Computed values

1. Cu replacing Si at the Σ3 (112)[11̄0] symmetrical tilt grain boundary in C1 CoSi₂, area per solute atom of 1.04 nm²: r2SCAN meta-GGA (remark: not checked against measurements) segregation energy at the most stable site, relative to a substitutional site in bulk CoSi₂ (negative = favorable segregation) -1.20 eV
2. GeS₂ with an amorphous structure, one NH3 molecule, single-cell bottleneck, center-to-nearest-atom distance 2.23 Å in the pristine glass, closest approach 2.23 Å between N and Ge: transition-state theory on r²SCAN+rVV10 (remark: not checked against measurements; a learned potential made the glass; a lower path may be missing; uncertain by an order of magnitude or more; a real film may be far more permeable) log10 P at 200 °C for that cell (dilute-gas permeability P in mol/(m·s·Pa)) -15.7, log10 P at 400 °C for that cell (dilute-gas permeability P in mol/(m·s·Pa)) -15.6
3. layered hexagonal phase of AlN containing beryllium at 8.33% and tin at 8.33% of the cation sites, constrained to stay flat, no applied stress, one SQS realization with cell contents Al₄₀Be₄Sn₄N₄₈: HSE06 on r²SCAN+rVV10 geometries (remark: this method missed its lab check) calculated band-gap energy (counting any defect levels) 3.38 eV
4. gaseous La(NEtMe)2(OH), name: bis(ethylmethylamido)(hydroxo)lanthanum: r²SCAN-D4//ωB97X-D3(BJ) (remark: not checked against measurements) ionisation energy (vertical) 6.51 eV, adiabatic ionisation potential (AIP) 6.22 eV, vertical electron affinity 0.33 eV, adiabatic electron affinity (AEA) 0.44 eV, negative-ion vertical detachment energy 0.58 eV
5. HfS2 (P-3m1) with V on 11.1% of the Hf sites (1.7×10²¹ cm⁻³), bulk layered crystal, periodic array of neutral dopants, at the undoped r2SCAN+rVV10 lattice, no spin-orbit coupling: TASK on r²SCAN+rVV10 geometries (remark: not checked against measurements) EV(doped) − EV(undoped) with the host cores aligned 0.045 eV, spectral weight retained by the valence band edge 96 %, proportion of the VBM wavefunction residing on V 1.8 %, Ev(minority spin) − Ev(majority spin) -0.041 eV, shift of the conduction band minimum on doping, referenced to the host atomic cores 0.004 eV, retained spectral weight at the conduction band minimum (CBM) 59 %
6. gas-phase reaction of HfCl₄ with CH₃C(O)OH to form Hf(CH₃C(O)O)Cl₃ by proton transfer and HCl elimination: ωB97M-V//ωB97X-D3(BJ) ratio of the Eckart tunneling-corrected to the uncorrected rate constant for the highest TS at 100 °C 1, ratio of the Eckart tunneling-corrected to the uncorrected rate constant for the highest TS at 200 °C 1, ratio of the Eckart tunneling-corrected to the uncorrected rate constant for the highest TS at 300 °C 1, ratio of the Eckart tunneling-corrected to the uncorrected rate constant for the highest TS at 400 °C 1
7. amorphous Ga-Zn oxide (Ga:Zn = 1:1), Ga atom (neighbours O at 1.83, 1.84, 1.85 and 1.86 Å; nearest metal Ga at 2.99 Å; 4.79 Å from the defect) at an O vacancy holding one H (charge 0; as H on metal; the missing O was bonded to 1 Ga and 3 Zn; nearest metals Zn at 1.8 Å, Ga at 1.9 Å, Zn at 1.9 Å, Zn at 2.0 Å and Zn at 3.7 Å): HSE06 on r²SCAN geometries (remark: a learned potential made the glass; it may ionize in a larger cell; this form is never the stable one in HSE06) s-orbital spin population in the atom's PAW sphere 0.004 electrons, p component of the local spin magnetization in the PAW sphere 0.003 electrons, d contribution to the atomic spin moment inside the PAW sphere 0.001 electrons
8. cleavage of the Si–Si bond in the Si cluster model SiH₂F-SiH₃ by aqueous F⁻, 1 M etchant, 3 more waters treated explicitly, associative channel: r²SCAN-D4/SMD//B3LYP-D4 (remark: this method missed its lab check; rough, as its top isn't a saddle) effective activation Gibbs energy at 25 °C (maximum rise above the lowest preceding minimum, reactants included) 62.4 kJ/mol, log10 k (Eyring, per bond, k in s⁻¹, 25 °C, 1 M etchant) 1.9